{"formula": "diamond cubic silicon", "sg": "Fd-3m, cubic", "case": "vacancy-oxygen pair (V(Si)–O(i)), charge +1, spin 1/2, about C2v symmetry, nucleus: Si with 3 Si at 2.32 to 2.33 Å, with the most spin, mean of 2 alike", "xc": "DD-PBE0 on HSE06 geometries", "remark": "the isotropic part lacks core polarization", "²⁹Si isotropic hf coupling (Axx + Ayy + Azz)/3 [MHz]": -52.9, "anisotropic part b of the silicon-29 hyperfine interaction (where A∥ = a + 2b) [MHz]": -30.9}